compound  space group  functional  result  observed
Rb-Ni-In compound Rb2Ni9In11  R-3m, no. 166  r²SCAN+rVV10  D_calc 7.22 g/cc; energy relative to the most stable decomposition products 11 meV per atom; E_coh 3.62 eV atom⁻¹; density of states at the Fermi level 0.46 per eV per atom  -
Zr5CuSn3  P63/mcm  r2SCAN  D_calc 7.65 g/cc; energy relative to the most stable decomposition products -16 meV per atom; E_coh 5.28 eV atom⁻¹; density of states at the Fermi level 0.75 per eV per atom  -
BaSc3InO2 (barium scandium indium oxide)  P4/nmm, no. 129  r2SCAN  D_calc 4.88 g/cc; energy relative to the most stable decomposition products 123 meV per atom; E_coh 5.11 eV atom⁻¹; density of states at the Fermi level 0.52 per eV per atom  -
Ba4Nb9O16 (barium niobium oxide)  I4/mmm, no. 139  r2SCAN  D_calc 6.77 g/cc; energy relative to the most stable decomposition products 27 meV per atom; E_coh 6.61 eV atom⁻¹; density of states at the Fermi level 0.17 per eV per atom  -
Hf4AsN4Te  P-6m2  r2SCAN  D_calc 10.25 g/cc; E_coh 6.57 eV atom⁻¹; density of states at the Fermi level 0.141 per eV per atom  -
MgZnBe2Se4  Pc  r²SCAN+rVV10  D_calc 4.32 g/cc; energy relative to the most stable decomposition products 35 meV per atom; E_coh 3.77 eV atom⁻¹  -
Y3TaN4 (yttrium tantalum nitride)  Cmmm, no. 65  r2SCAN  D_calc 7.90 g/cc; energy relative to the most stable decomposition products 67 meV per atom; E_coh 6.68 eV atom⁻¹; density of states at the Fermi level 0.21 per eV per atom  -
Rb2Cd2O3 (rubidium cadmium oxide)  C2/m, no. 12  r2SCAN  D_calc 5.17 g/cc; E_coh 2.98 eV atom⁻¹  -
Ba26TmO26N  I4mm, no. 107  r²SCAN0  D_calc 6.17 g/cc; energy relative to the most stable decomposition products 29 meV per atom  -
Ni31B30 (nickel boride)  C2/m, no. 12  r2SCAN  D_calc 7.14 g/cc; E_coh 5.59 eV atom⁻¹; density of states at the Fermi level 0.309 per eV per atom  -
Dy16O23(O2)  P1, no. 1  r2SCAN  D_calc 8.27 g/cc; energy relative to the most stable decomposition products 22 meV per atom  -
ordered In0.5Al0.5Te  I4/mcm, no. 140  r2SCAN  D_calc 5.26 g/cc; energy relative to the most stable decomposition products 9 meV per atom; E_coh 3.10 eV atom⁻¹  -
KSr2Ir6Ge2Si2As2  I4/mmm  r2SCAN  D_calc 9.72 g/cc; E_coh 5.40 eV atom⁻¹; density of states at the Fermi level 0.272 per eV per atom  -
magnesium fluoride  P2/m, no. 10  PBEsol  D_calc 2.86 g/cc; energy relative to the most stable decomposition products 87 meV per atom  MgF2 (sellaite, P42/mnm): density 3.1 g/cm³
RbZr4Cl5 (rubidium zirconium chloride)  P2/c, no. 13  r²SCAN+rVV10  D_calc 4.17 g/cc; energy relative to the most stable decomposition products 20 meV per atom; E_coh 4.84 eV atom⁻¹; density of states at the Fermi level 0.10 per eV per atom  -
LiSr3AlAs2Se2  P2/m, no. 10  r2SCAN  D_calc 4.23 g/cc; energy relative to the most stable decomposition products 7 meV per atom; E_coh 4.01 eV atom⁻¹  -
CdMn12Al7Si11O44(AsO4)  P1, no. 1  r²SCAN+U  D_calc 4.36 g/cc; energy relative to the most stable decomposition products 24 meV per atom  -
Li3ThSnAs3 (lithium thorium tin arsenide)  R-3m, no. 166  r²SCAN+rVV10  D_calc 5.61 g/cc; E_coh 3.89 eV atom⁻¹  -
potassium trivanadate  P21/m, no. 11  r2SCAN  D_calc 3.32 g/cc; energy relative to the most stable decomposition products -5 meV per atom; E_coh 5.66 eV atom⁻¹  -
Li2InRhF8 (lithium indium rhodium fluoride)  P21212, no. 18  r2SCAN  D_calc 4.82 g/cc; energy relative to the most stable decomposition products 12 meV per atom; E_coh 4.11 eV atom⁻¹  -
aluminum antimonate  Cmmm, no. 65  r2SCAN  D_calc 5.77 g/cc; energy relative to the most stable decomposition products 8 meV per atom; E_coh 5.22 eV atom⁻¹  -
Sr4MgTe5 (strontium magnesium telluride)  R-3m, no. 166  r²SCAN+rVV10  D_calc 4.85 g/cc; energy relative to the most stable decomposition products 35 meV per atom; E_coh 4.01 eV atom⁻¹  -
Ti-Ni-Pd compound Ti2Ni3Pd3  P63/mmc, no. 194  r2SCAN  D_calc 9.29 g/cc; energy relative to the most stable decomposition products 74 meV per atom; E_coh 4.94 eV atom⁻¹; density of states at the Fermi level 0.20 per eV per atom  -
SnSiO3  P2/c, no. 13  r2SCAN  D_calc 4.35 g/cc; E_coh 5.63 eV atom⁻¹  -
Mg4Al15Si13N35  P3m1, no. 156  r2SCAN  D_calc 3.11 g/cc; energy relative to the most stable decomposition products 82 meV per atom; E_coh 5.69 eV atom⁻¹  -
iron tungstate  P-1, no. 2  r²SCAN+U  D_calc 7.45 g/cc; energy relative to the most stable decomposition products -79 meV per atom  FeWO4 (ferberite, P2/c): density 7.5 g/cm³ (natural mineral)
Ni2Pt4Si3 (nickel platinum silicide)  I4/mmm, no. 139  r2SCAN  D_calc 12.65 g/cc; energy relative to the most stable decomposition products 50 meV per atom; E_coh 5.74 eV atom⁻¹; density of states at the Fermi level 0.32 per eV per atom  -
Mg9Hg8Br18  P-3m1  r2SCAN  D_calc 4.86 g/cc; energy relative to the most stable decomposition products 50 meV per atom; E_coh 2.50 eV atom⁻¹  -
high-temperature monoclinic bismuth phosphate  -  r²SCAN+rVV10  D_calc 6.34 g/cc; E_coh 5.06 eV atom⁻¹  density 6.323 g/cm³
Ti2ZnN (titanium zinc nitride)  C2/m, no. 12  r2SCAN  D_calc 5.62 g/cc; E_coh 5.03 eV atom⁻¹; density of states at the Fermi level 0.392 per eV per atom  -
NaZr2In3  P4/mmm  r²SCAN+rVV10  D_calc 6.67 g/cc; E_coh 3.83 eV atom⁻¹; density of states at the Fermi level 0.643 per eV per atom  -
KSc3S5 (potassium scandium sulfide)  Pnma, no. 62  r2SCAN  D_calc 2.68 g/cc; energy relative to the most stable decomposition products -20 meV per atom; E_coh 5.22 eV atom⁻¹  -